With r²SCAN+rVV10, we obtain for Sr2TaNO3 (Cmcm) (ε_biax = -3.6% in the (010) plane) a theoretical smallest direct gap of 1.137 eV.
Calculations on Cd2MnI6 (P-31m) with HISS yield a net magnetic moment of 0.6 μB per atom.
Calculations on SeTe2 (P1) with SCAN+rVV10 yield a volume of 31 Å³ per atom.
Calculations on NbTa2Mo (F-43m) with HSE06 yield a lowest optical phonon at the zone centre (negative if imaginary) of 160.0 cm⁻¹.